| Formula | Space group | Method | Result |
|---|---|---|---|
| KBa2AgBr6 | #146 | GGA-PBEsol | elastic tensor component C33 19.09 GPa; elastic tensor component C44 5.47 GPa; VRH Poisson's ratio 0.397; longitudinal sound velocity vl (polycrystalline) 2.469 km/s; S-wave velocity of the polycrystalline material 1.022 km/s; θD^el 103.6 K |
| Ta3AsP2 | P-6m2 | HSE | elastic tensor component C33 451.0 GPa; elastic tensor component C44 212.1 GPa; VRH Poisson's ratio 0.236; longitudinal sound velocity vl (polycrystalline) 5.787 km/s; S-wave velocity of the polycrystalline material 3.402 km/s; θD^el 444.2 K |
| La2Rh3Pt | #166 | HSE | elastic tensor component C33 245.8 GPa; elastic tensor component C44 44.97 GPa; VRH Poisson's ratio 0.346; longitudinal sound velocity vl (polycrystalline) 4.372 km/s; S-wave velocity of the polycrystalline material 2.121 km/s; θD^el 267.1 K |
| ordered Mg0.5Zn0.5RhN | #123 | HSE | elastic tensor component C33 616.1 GPa; elastic tensor component C44 54.02 GPa; VRH Poisson's ratio 0.326; longitudinal sound velocity vl (polycrystalline) 5.779 km/s; S-wave velocity of the polycrystalline material 2.937 km/s; θD^el 428.9 K |
| Pd2InAl | P4/mmm | GGA-PBEsol | elastic tensor component C33 188.3 GPa; elastic tensor component C44 60.30 GPa; intraband plasma frequency ωp (isotropic average) 7.291 eV; free-carrier plasma energy in the ab plane 7.593 eV; ωp ∥ c 6.645 eV; directionally averaged resistivity–mean free path product 9.427 10⁻¹⁶ Ω m² |
| PtCoSi | #129 | GGA-PBEsol | elastic tensor component C33 376.2 GPa; elastic tensor component C44 53.02 GPa; intraband plasma frequency ωp (isotropic average) 3.885 eV; free-carrier plasma energy in the ab plane 3.848 eV; ωp ∥ c 3.959 eV; directionally averaged resistivity–mean free path product 10.69 10⁻¹⁶ Ω m² |
| V2NAs | #194 | GGA-PBEsol | elastic tensor component C33 369.0 GPa; elastic tensor component C44 124.6 GPa; VRH Poisson's ratio 0.299; longitudinal sound velocity vl (polycrystalline) 7.213 km/s; S-wave velocity of the polycrystalline material 3.861 km/s; θD^el 571.1 K |
| Ga2BiAs | #160 | GGA-PBEsol | elastic tensor component C33 98.15 GPa; elastic tensor component C44 24.07 GPa; VRH Poisson's ratio 0.286; longitudinal sound velocity vl (polycrystalline) 3.632 km/s; S-wave velocity of the polycrystalline material 1.987 km/s; θD^el 219.7 K |